DFT results

We ran r2SCAN+D3(BJ) on ScBi$_3$Sb$_2$Te$_9$ (space group P3m1) and found that its volume per atom is 33.4 Å3/atom.
When YNiAl4Sn2 (space group R-3m) is calculated with DFT-PBEsol, the volume per atom is 20.6 Å3/atom.
When Hf$_3$Ni$_4$ (space group I4/mmm) is calculated with BEEF-vdW, the volume per atom is 15.5 Å3/atom.
When ScLuH2ClI3 (space group P3m1) is calculated with rVV10, the wavenumber of the lowest-lying optical phonon at the Brillouin zone centre (negative if imaginary) is 10.76 cm⁻¹.